DFT results

formula  symmetry  theory  result
monoclinic C6H18O6P3RuS6  C2/c  r²SCAN+rVV10  Ru 4d orbital occupancy per atom 6.9; Ru 4d-band center vs. VBM (occupied states) -2.09 eV; H 1s orbital occupancy per atom 0.6; H 1s-band center vs. VBM (occupied states) -6.01 eV; C 2p orbital occupancy per atom 3.0; C 2p-band center vs. VBM (occupied states) -6.63 eV
C16H14CuI2N2O5  P-1  r²SCAN+rVV10  C 2p orbital occupancy per atom 2.6; C 2p-band center vs. VBM (occupied states) -5.33 eV; O 2p orbital occupancy per atom 4.8; O 2p-band center vs. VBM (occupied states) -3.58 eV; I 5p orbital occupancy per atom 5.0; I 5p-band center vs. VBM (occupied states) -1.38 eV